(110) surface of molybdenum with a 2×1 superstructure of oxygen in threefold hollows at half-monolayer coverage, surface Mo atom (bonded to 2 O and 10 Mo, and to Br of the adsorbate; 1.2 Å below the adsorbate-free surface's top heavy atom; one of 2 alike) beside intact adsorbed HfBr4, adsorbate coverage of 0.89 per nm²
functional: r²SCAN+rVV10
remark: partly dissociated, with a bond stretched by over 18%
length of the shortest molybdenum–oxygen bond: 2.07 angstrom
d_max(Mo–O): 2.17 angstrom
shortest Mo–Mo bond length: 2.56 angstrom
length of the longest molybdenum–molybdenum bond: 3.26 angstrom
r(Mo_surf–Br_ads): 2.91 angstrom